[r2SCAN meta-GGA] Mo diffusion along the (20-21)[1-210] symmetric tilt grain boundary in hcp Ru (remark: this method missed its lab check): [1-210] diffusion activation energy, migration plus any defect formation = 3.07 eV, [10-1-4] diffusion activation energy, migration plus any defect formation = 4.34 eV, minimum activation energy over directions, referenced to bulk diffusion = -2.19 eV, minimum Q_gb plus segregation energy, relative to lattice diffusion = -2.40 eV